Calculations on O-site As in cubic copper(I) oxide (Pn-3m) with r2SCAN with HSE06 band edges (remark: such peaks were too low in GaN; this method missed its lab check on levels) yield a photoluminescence peak energy for radiative recombination of a valence-band hole with the defect in charge state -1 of 1.09 eV. Calculations on Zn-site Ta in zinc blende ZnSe with r2SCAN with HSE06 band edges (remark: such peaks were too low in GaN) yield a vertical emission energy for radiative electron capture by the +2 state of 1.27 eV.